First-principles data

formula	space group	system	theory	remark	directionally averaged hole effective mass (harmonic mean) [m₀]
SnZnSe<sub>2</sub>	No. 160	-	PBE+D3(BJ)	-	0.350
InGaBP<sub>3</sub>	No. 156	-	PW91	doubtful: the gap is so narrow that the bands may be inverted	0.205
monoclinic indium(II) selenide	No. 12	2D sheet, 2 layers	PBE+D3(BJ)	-	4.747
Ti<sub>2</sub>GeO<sub>6</sub>	No. 5	-	DFT (r2SCAN)	doubtful	3.900